DFT-r2SCAN predicts that the (210) surface of CuMg23Cd7GaO32 (P1) (remark: may be polar) has a surface energy γ of 1.21 J m-2.
DFT-r2SCAN gives the rhombohedral TaFe4Al2 (10-17) surface (R-3m, no. 166) a surface energy γ of 2.32 J m-2.
r2SCAN+rVV10 predicts that the (010) surface of CrICl (Pmmn) has a surface energy γ of 0.16 J m-2.
DFT-r2SCAN predicts that the rhombohedral TiTa6Fe6 (11-26) surface (R-3m, no. 166) has a surface energy γ of 2.84 J m-2.